DFT results

formula & system & functional & remark & net spin on the atom (in its Voronoi cell) [electrons] \\
\hline
4H-carborundum & Ir_Si, 4H polytype, charge 0, spin 1/2, on the hexagonal site of Si, about Cs symmetry, nucleus: Ir with 4 C at 1.99 to 2.05 Å, part of the defect and with the most spin & DD-PBE0 on HSE06 geometries & - & 0.372 \\
baddeleyite-type hafnium dioxide & S_O-Ba_Hf, charge +1, spin 1/2, on the O site with 3 Hf at a mean 2.08 Å, about C1 symmetry, nucleus: Ba with 7 O at 2.34 to 3.36 Å and 1 S at 2.84 Å, part of the defect, 2.84 Å from the atom with the most spin & PBEsol on HSE06 geometries & this charge is never the stable one & 0.027 \\